DFT results

dehydrated a-SiO2 (strained, exposed Si sites, 1.4 free OH nm⁻²), C atom (in C7H6O; bonded to H, O and C, and to O of the surface) of reacted benzaldehyde (inserted into a surface Si-O bond), adsorbate coverage of 0.69 per nm² | r2SCAN ΔSCF on r2SCAN+rVV10 geometries (remark: its lab check passed, but had no case like this; one small patch, and a learned potential made the glass; the surface is metastable, as it has a lower form; other products may be lower) | C 1s core ionization energy (relative to the vacuum level of the surface with no adsorbate, calibrated using one experimental peak) 293.80 eV